DFT results

NbFeS₄ (space group P2/m, #10), P = 3 GPa by rev-vdW-DF2 => magnetic moment 0.13 μB/atom
Re3Co3Pt2 (space group P-6m2) by DFT-LDA => magnetic moment 0.26 μB/atom
γ′-PdFe₃N by r2SCAN meta-GGA => magnetic moment 1.76 μB/atom
VTiO₄ (space group Pmn2₁, #31) by HSE06+D3(BJ)-ATM => magnetic moment 0.17 μB/atom